Calculated properties

Crystal & Space group & Case & Functional & Remark & Result \\
\hline
amorphous SiO$_{2}$ surface carrying 4.1 × 10¹⁴ OH/cm² & - & band of the O-H stretch of weakly hydrogen-bonded OH bonded to Si (one mode per cell) at the reacting site after the step O-H* + SiMe3Cl → O-SiMe3* + HCl, cell covering 1.5 square nanometres & r²SCAN+rVV10 & such values missed their lab check in r2SCAN+rVV10; one small patch, and a learned potential made the glass; the product may have lower forms & harmonic vibrational frequency 3780 1/cm; vibrational wavenumber in the harmonic approximation with hydrogen exchanged for deuterium 2753 1/cm \\
diamond cubic Si & Fd-3m & Ge on Si's site next to N on Si's site, charge -1, C3v symmetry, local vibrational mode: the only one, 2-fold degenerate & RPBE at r²SCAN's lattice & - & harmonic frequency calculated in the 64-atom host supercell with one k-point 667 1/cm \\